| formula | symmetry | system | theory | result |
|---|---|---|---|---|
| AlGa2In4As7 | No. 5 | (001)-plane biaxial strain: +1.6%, cell clamped out of plane | HSE | calculated lowest direct band-gap energy E_dir 0.656 eV; strain-induced change in total energy 6.042 meV atom⁻¹; average in-plane stress (σxx + σyy)/2 (tensile > 0) 2.244 GPa |
| AgLaCa2Se4 | No. 65 | - | HSE | calculated lowest direct band-gap energy E_dir 3.010 eV |
| Pb2BaCs2Te4 | No. 12 | - | evGW0@r2SCAN | calculated lowest direct band-gap energy E_dir 1.633 eV |
| B4BiAsSb2 | Amm2 | - | HSE | calculated lowest direct band-gap energy E_dir 1.095 eV; optical transition energy (median) 5.563 eV |